{"formula": "(010) MgCd3HgTe5 surface", "sg": "Cm", "case": "6.9 Å film", "xc": "rMS-RPBEl", "electron affinity [eV]": 3.50}
{"formula": "(001) EuVO4 surface", "sg": "I4_1/a", "case": "11.3 Å film", "xc": "HSE06", "electron affinity [eV]": 5.41}
{"formula": "PbGe2F6", "sg": "C2/m", "case": "(010) surface, 6.9 Å film", "xc": "r2SCAN", "remark": "doubtful: the cells may differ in a second way, such as a distortion that only some of them made, so their differences needn't come from the stated change", "electron affinity [eV]": 2.26}
{"formula": "HfTi2Se6", "sg": "P-31m", "case": "two-dimensional (2D) nanosheet, 1 layer", "xc": "HSE06+D3(BJ)", "electron affinity [eV]": 5.11}
{"formula": "RhBr3", "case": "Te substituting for Br in a sheet, 1 in 24", "xc": "PBEsol", "remark": "doubtful", "electron affinity [eV]": 5.29}
{"formula": "Rb2Na3Br5", "sg": "C2/m", "case": "(010) surface, 8.9 Å film", "xc": "BEEF-vdW", "electron affinity [eV]": 2.54}
{"formula": "(11-20) In3Al2N4As surface", "sg": "R3m", "case": "7.0 Å film", "xc": "SCAN+rVV10", "electron affinity [eV]": 4.61}
{"formula": "(010) NaBi2NbO6 surface", "sg": "P2_1/c", "case": "6.0 Å film", "xc": "r2SCAN", "electron affinity [eV]": 2.84}
{"formula": "(100) Na5InO4 surface", "sg": "Pmmn", "case": "11.0 Å film", "xc": "vdW-DF3-opt1", "electron affinity [eV]": 2.73}
{"formula": "TlMnCl3", "sg": "Pnma", "case": "(001) surface, 7.2 Å film", "xc": "PBEsol", "electron affinity [eV]": 3.68}
{"formula": "(10-10) In2Ga4As3Sb3 surface", "sg": "P31m", "case": "19.1 Å film", "xc": "r2SCAN", "electron affinity [eV]": 4.14}
{"formula": "(010) CuGeNO surface", "sg": "Pmc2_1", "case": "20.2 Å film", "xc": "HSE06", "electron affinity [eV]": 4.09}
{"formula": "LiCdI3", "sg": "C2/m", "case": "two-dimensional (2D) nanosheet, 2 layers", "xc": "rev-vdW-DF2", "electron affinity [eV]": 3.91}
{"formula": "AsS2", "sg": "C2", "case": "two-dimensional (2D) nanosheet, 3 layers", "xc": "rVV10", "electron affinity [eV]": 3.99}
{"formula": "Rb2CaSn2Se4", "sg": "C2/m", "case": "(010) surface, 6.2 Å film", "xc": "BEEF-vdW", "remark": "doubtful: the cell's symmetry or starting geometry may have kept it from a lower structure", "electron affinity [eV]": 3.26}
{"formula": "(110) Fr2Pd3Te4 surface", "sg": "Fmmm", "case": "11.9 Å film", "xc": "MS0", "electron affinity [eV]": 3.19}
{"formula": "Pb4SSeTe2", "sg": "C2/m", "case": "(010) surface, 4.4 Å film", "xc": "HSE06", "electron affinity [eV]": 3.15}
{"formula": "KCuO2", "case": "(100)-oriented slab, about 9 Å thick, with Cs for the outermost K", "xc": "HISS", "electron affinity [eV]": 1.84}
{"formula": "YbZn2As2", "sg": "P-3m1", "case": "(11-20) surface, 8.3 Å film", "xc": "rMS-RPBEl", "remark": "4f levels left out", "electron affinity [eV]": 2.98}
{"formula": "(001) YAgSSe surface", "sg": "P2_1", "case": "13.0 Å film", "xc": "PBEsol", "electron affinity [eV]": 4.53}
{"formula": "ordered Hf0.75Zr0.25S2", "case": "two-dimensional (2D) nanosheet", "xc": "mTASK", "electron affinity [eV]": 4.61}
{"formula": "(010) Ga3AlN2As2 surface", "sg": "Cm", "case": "3.5 Å film", "xc": "HISS+SOC", "remark": "doubtful: this k-mesh is coarse for a metal", "electron affinity [eV]": 2.81}
{"formula": "(11-20) MgZnSSe surface", "sg": "R3m", "case": "6.0 Å film", "xc": "PBEsol", "electron affinity [eV]": 3.40}
{"formula": "TaWReS6", "case": "two-dimensional (2D) nanosheet", "xc": "HSE06", "electron affinity [eV]": 4.23}